DFT results

## Ba12Cu6Al (space group Im-3)
r2SCAN results
magnitude of e²qQ/h at the Cu site: 20.0 MHz
highest nuclear quadrupole resonance frequency of copper: 10.0 MHz
Al-site Vzz: 0.00 ×10²¹ V/m²

## PdAu2Al6 (space group Immm)
r2SCAN results
magnitude of e²qQ/h at the Au site: 14.5 MHz
highest nuclear quadrupole resonance frequency of gold: 7.33 MHz

## SrPt2GeSi (space group P4/nmm)
r2SCAN results
magnitude of e²qQ/h at the Ge site: 2.91 MHz
highest nuclear quadrupole resonance frequency of germanium: 0.485 MHz

## MnNiIr2 (space group I-4m2)
r2SCAN results
magnitude of e²qQ/h at the Ni site: 0.344 MHz
highest nuclear quadrupole resonance frequency of nickel: 0.172 MHz

## La2Ir2In (space group Immm)
r2SCAN results
magnitude of e²qQ/h at the Ir site: 528 MHz
highest nuclear quadrupole resonance frequency of iridium: 291 MHz

## NaAu(SO4)2 (space group P21/c)
r2SCAN results
magnitude of e²qQ/h at the Au site: 115 MHz
highest nuclear quadrupole resonance frequency of gold: 61.2 MHz

## hexagonal perovskite Ba3ZnIr2O9
r2SCAN results
magnitude of e²qQ/h at the Ir site: 407 MHz
highest nuclear quadrupole resonance frequency of iridium: 204 MHz

## Lu6IrO12 (space group R-3)
r2SCAN results
magnitude of e²qQ/h at the Ir site: 164 MHz
highest nuclear quadrupole resonance frequency of iridium: 81.9 MHz

## SrIrO3 (space group R-3c)
r2SCAN results
magnitude of e²qQ/h at the Ir site: 137 MHz
highest nuclear quadrupole resonance frequency of iridium: 68.3 MHz

## Rb2IrAgH6 (space group P-3m1)
r2SCAN results
magnitude of e²qQ/h at the Ir site: 178 MHz
highest nuclear quadrupole resonance frequency of iridium: 89.2 MHz

## Nb2Mn3Ru (space group C2)
r2SCAN results
magnitude of e²qQ/h at the Ru site: 12.7 MHz
highest nuclear quadrupole resonance frequency of ruthenium: 3.78 MHz

## BaSr3Pd (space group Pmn21)
r²SCAN+rVV10 results
magnitude of e²qQ/h at the Pd site: 53.1 MHz
highest nuclear quadrupole resonance frequency of palladium: 15.4 MHz

## SrAuGa3 (space group Cmcm)
r2SCAN results
magnitude of e²qQ/h at the Au site: 160 MHz
highest nuclear quadrupole resonance frequency of gold: 80.5 MHz

## Ca2Au6Zn3 (space group R-3c)
r2SCAN results
magnitude of e²qQ/h at the Au site: 221 MHz
highest nuclear quadrupole resonance frequency of gold: 119 MHz

## MgIrGe (space group P4/nmm)
r2SCAN results
magnitude of e²qQ/h at the Ir site: 111 MHz
highest nuclear quadrupole resonance frequency of iridium: 55.7 MHz

## GdNi2Hg (space group Pmma)
r2SCAN results
magnitude of e²qQ/h at the Hg site: 156 MHz
highest nuclear quadrupole resonance frequency of mercury: 87.9 MHz

## LaAuZn3 (space group I4mm)
r2SCAN results
magnitude of e²qQ/h at the Au site: 89.9 MHz
highest nuclear quadrupole resonance frequency of gold: 45.0 MHz

## La4CoSb (space group P21/m)
r2SCAN results
magnitude of e²qQ/h at the Sb site: 83.0 MHz
highest nuclear quadrupole resonance frequency of antimony: 24.9 MHz

## LaAuZn (space group Pnma)
r2SCAN results
magnitude of e²qQ/h at the Au site: 420 MHz
highest nuclear quadrupole resonance frequency of gold: 210 MHz

## SrIrF6·2H2O (space group P21/c)
r2SCAN results
magnitude of e²qQ/h at the Ir site: 849 MHz
highest nuclear quadrupole resonance frequency of iridium: 424 MHz

## LaIrGe2 (space group Cmcm)
r2SCAN results
magnitude of e²qQ/h at the Ir site: 79.6 MHz
highest nuclear quadrupole resonance frequency of iridium: 43.0 MHz

## SrIrGa2 (space group R-3m)
r2SCAN results
magnitude of e²qQ/h at the Ir site: 263 MHz
highest nuclear quadrupole resonance frequency of iridium: 132 MHz

## Ba2HgF8 (space group Immm)
r2SCAN results
magnitude of e²qQ/h at the Hg site: 100 MHz
highest nuclear quadrupole resonance frequency of mercury: 50.5 MHz

## Hf3Ir2Au3 (space group P-62m)
r2SCAN results
magnitude of e²qQ/h at the Ir site: 421 MHz
highest nuclear quadrupole resonance frequency of iridium: 211 MHz
Au-site Vzz: 28.7 ×10²¹ V/m²
EFG asymmetry (Au): 0.25
magnitude of e²qQ/h at the Au site: 380 MHz
highest nuclear quadrupole resonance frequency of gold: 192 MHz

## ZrIrB4 (space group Pbam)
r2SCAN results
magnitude of e²qQ/h at the Ir site: 41.0 MHz
highest nuclear quadrupole resonance frequency of iridium: 21.2 MHz

## C16H6AuCuF10N2 (space group P1)
r²SCAN+rVV10 results
magnitude of e²qQ/h at the Au site: 1217 MHz
highest nuclear quadrupole resonance frequency of gold: 609 MHz

## Ca2Ir2Ga (space group C2/c)
r2SCAN results
magnitude of e²qQ/h at the Ir site: 573 MHz
highest nuclear quadrupole resonance frequency of iridium: 293 MHz

## KHg2AlS4 (space group I222)
r²SCAN+rVV10 results
magnitude of e²qQ/h at the Hg site: 583 MHz
highest nuclear quadrupole resonance frequency of mercury: 293 MHz

## TlAgHgS2 (space group C2/m)
r²SCAN+rVV10 results
magnitude of e²qQ/h at the Hg site: 527 MHz
highest nuclear quadrupole resonance frequency of mercury: 265 MHz

## NiAuO2 (space group P63/mmc)
r²SCAN+U results
magnitude of e²qQ/h at the Au site: 361 MHz
highest nuclear quadrupole resonance frequency of gold: 181 MHz

## Cs2MgHgI6 (space group P1)
r²SCAN+rVV10 results
magnitude of e²qQ/h at the Hg site: 184 MHz
highest nuclear quadrupole resonance frequency of mercury: 103 MHz

## Rb2IrCl2F4 (space group C2/m)
r2SCAN results
magnitude of e²qQ/h at the Ir site: 819 MHz
highest nuclear quadrupole resonance frequency of iridium: 410 MHz